DFT results

Calculations on NaBiCu2O4 in Cmcm with r2SCAN meta-GGA yield a maximum altermagnetic spin splitting of 0.13 eV, a mean altermagnetic band splitting of 0.020 eV and an altermagnetic (AM) stabilisation energy ΔE = min(E_non-AM) − min(EAM) of 3.0 meV per magnetic atom.

With r2SCAN+U, we obtain for Cr₂F₇ in Imma, orthorhombic a largest atomic magnetic moment of 2.40 μ_B.

Calculations on Cr6ZnSi in Pm-3 with r2SCAN meta-GGA yield a magnetic moment of 0.00 μB per atom.

With r2SCAN meta-GGA, we obtain for Tl₃Bi₄O₁₂ in R3, rhombohedral a formation energy of -0.96 eV atom⁻¹.

With r2SCAN meta-GGA, we obtain for Sc₂Co₂Ga in Immm, orthorhombic a largest atomic magnetic moment of 0.87 μ_B, a Js of 0.00 T, an absolute spin polarisation at the Fermi level of 0.0 % and a FM stabilisation energy against the most favourable competing order of -4 meV per magnetic atom.

With DFT (PBE), we obtain for TiTa₅Sn₂ in P4̄m2, tetragonal a theoretical energy band gap of 0.00 eV.

With GW (G0W0@HSE06), we obtain for Cs₂LiYBi₂ in P4̄m2, tetragonal (start: HSE06) a theoretical energy band gap of 2.25 eV.

Calculations on Mn₂O₃ in Ibca, orthorhombic with r2SCAN+U yield a formation energy of -2.01 eV atom⁻¹. Experimentally, Mn2O3 (cubic, Ia-3) has a formation enthalpy of -959 kJ/mol.

With r2SCAN+rVV10, we obtain for TaS₂Cl₂ in C2/m, monoclinic a formation energy of -1.23 eV atom⁻¹.

Calculations on TaNi8 in I4/mmm with r2SCAN meta-GGA yield a ρ_calc of 10.76 g/cm3, a ΔE vs. competing phases of 24 meV/atom, an atomisation energy per atom of 5.15 eV atom⁻¹ and a DOS at the Fermi level of 1.07 per eV per atom.

Calculations on CaAlSi in Pnma, orthorhombic with r2SCAN meta-GGA yield a mean atomic volume of 21.8 Å³ per atom.

Calculations on Cs₂La(N₃)Te₂ in P3̄m1, trigonal with r2SCAN meta-GGA yield a magnetic moment of 0.00 μB per atom.

Calculations on Li₂V₂O₅ in C2/m, monoclinic with r2SCAN meta-GGA yield a ρ_calc of 3.82 g/cm3, a ΔE vs. competing phases of 77 meV/atom, an atomisation energy per atom of 5.49 eV atom⁻¹ and a DOS at the Fermi level of 0.22 per eV per atom.

With r2SCAN meta-GGA, we obtain for HgMn(SeCN)₄ in I4̄, tetragonal a magnetic moment of 0.00 μB per atom.

Calculations on BaPtF₆ in R3̄m, rhombohedral with HSE06 hybrid DFT yield a theoretical energy band gap of 4.92 eV.

Calculations on SrPtSi₃ in I4mm, tetragonal with DFT (PBE) yield a mean atomic volume of 18.8 Å³ per atom.

With r2SCAN meta-GGA, we obtain for LiMn₂H₄ in Fd3̄m, cubic a magnetic moment of 0.76 μB per atom.

Calculations on LiNbCl₃ in R3c, rhombohedral with r2SCAN meta-GGA yield a largest atomic magnetic moment of 1.80 μ_B, a Js of 0.00 T and a FM stabilisation energy against the most favourable competing order of -17 meV per magnetic atom.

Calculations on ThGe₂O₆ in C2/m, monoclinic with r2SCAN meta-GGA yield a ρ_calc of 7.04 g/cm3 and an atomisation energy per atom of 5.94 eV atom⁻¹.

Calculations on PbCu₂O₃ in C2/c, monoclinic with r2SCAN meta-GGA yield a theoretical direct gap Eg^dir of 1.00 eV.

With r2SCAN meta-GGA, we obtain for Fe₂Co₂Ge in R3̄m, rhombohedral a magnetic moment of 1.72 μB per atom.

Calculations on TiSnSe₃ in Pnma, orthorhombic (gap: HSE06, wavelength: 589, thickness: 500) with r2SCAN+rVV10 yield a theoretical Kane energy at the minimum direct band gap of 0.01 eV.

With r2SCAN meta-GGA, we obtain for Mg2SiO4 in Fddd a r2SCAN electronic dielectric constant of 2.80.

Calculations on YAuO₂ in R3̄m, rhombohedral with HSE06 hybrid DFT yield a theoretical direct gap Eg^dir of 3.58 eV.